Computed values

ordered W₀.₅Mo₀.₅S₂ [P6̄m2], +1.5% uniaxial deformation along [0001] by PET-OMAD-S+D3(BJ) (machine-learned potential) → lowest optical phonon at the zone centre (negative if imaginary) 34.13 cm⁻¹
titanium mononitride (TiN), -1% uniaxial deformation along [001] by r²SCAN+D3(BJ)-ATM → lowest optical phonon at the zone centre (negative if imaginary) 526.2 cm⁻¹
wurtzite magnesium selenide [P6₃mc] by r2SCAN → lowest optical phonon at the zone centre (negative if imaginary) 60.25 cm⁻¹, mean electronic relative permittivity 4.235, long-wavelength refractive index (mean over directions) 2.058, birefringence (extraordinary less ordinary index) 0.024; vs experiment: MgSe (rock salt, Fm-3m): electronic permittivity 5.9, refractive index 2.44 (at 589 nm)
ordered Cd₀.₅Zn₀.₅O [P3m1], (0001)-plane biaxial strain: -2.25%, cell clamped out of plane by LDA → lowest optical phonon at the zone centre (negative if imaginary) 50.46 cm⁻¹
In₂Sb₂AlP₅ [Cm] by PET-OMat-S (machine-learned potential) (remark: doubtful) → lowest optical phonon at the zone centre (negative if imaginary) 39.34 cm⁻¹
AlYP₂ [P3m1] by PET-OMat-S (machine-learned potential) → lowest optical phonon at the zone centre (negative if imaginary) 46.63 cm⁻¹
ordered PbS₀.₅Se₀.₅ [R3̄m], at a pressure of 4.5 GPa by PBE → lowest optical phonon at the zone centre (negative if imaginary) 63.17 cm⁻¹
V₂Ta Laves phase [Fd3̄m], +1% uniaxial deformation along [001] by PBEsol → lowest optical phonon at the zone centre (negative if imaginary) 153.3 cm⁻¹
indium(III) antimonide (InSb), +2% uniaxial deformation along [001] by PBE → lowest optical phonon at the zone centre (negative if imaginary) 162.1 cm⁻¹
TlInPt [F4̄3m] by LDA → lowest optical phonon at the zone centre (negative if imaginary) 118.3 cm⁻¹
NbV3O8 [Cmmm] by MACE-MPA-0 (machine-learned potential) → lowest optical phonon at the zone centre (negative if imaginary) 53.43 cm⁻¹
InTi₂S₃ [P3̄m1] by PET-OMat-S (machine-learned potential) → lowest optical phonon at the zone centre (negative if imaginary) -25.13 cm⁻¹